| crystal | space group | system | method | remark | result |
|---|---|---|---|---|---|
| La5Ge4 | #62 | - | r²SCAN | - | bulk modulus B 56 GPa |
| FeTaSb7(BF4)7F36 | #6 | - | r²SCAN+rVV10 | - | mean atomic volume 12.8 Å³ per atom |
| AgZn2AlO4 | #31 | - | r²SCAN | - | enthalpy of formation -1.84 eV atom⁻¹ |
| Ti3VC3N | #47 | single copper impurity atom | r²SCAN | - | copper heat of solution 2.93 eV; Cu solution enthalpy at saturation 2.93 eV; misfit volume of Cu 9.0 Å^3; heat of solution at saturation minus that from the element 0.00 eV |
| CdIr2S4 | Fd-3m | - | r²SCAN | - | magnetic moment per atom 0.00 Bohr magnetons per atom |
| Al4Si3O12 | #23 | - | r²SCANh | - | theoretical band-gap energy 7.05 eV |
| GaSnF7 | #4 | - | r²SCAN+rVV10 | or more | effective hole mass mh* along the direction of largest mass 50 m_0 |
| SrSmCdPSe2 | #62 | NM calculation | r²SCAN+rVV10 | - | ρ 5.71 g/cm^3 |